Simulation summary

compound  symmetry  method  result
Ga1 O3 Sc1  P63/mmc  derived from DFT (r2SCAN)  r2SCAN mean-field band gap underlying one-shot GW 3.55 eV
Fe1 Ga6 Tb2  Fm-3m  r2SCAN meta-GGA  shear modulus G 32 GPa; elastic modulus 85 GPa